Calculations on Pb_In in CuAu-type CuInSe2 (1 in every 8 substituted) with DFT-r2SCAN yield a substitution energy of 1.20 eV.
Calculations on Ga2SbBi (R3m) with PET-OMAD-S (machine-learned potential) yield a V/N of 30.0 Å³/atom.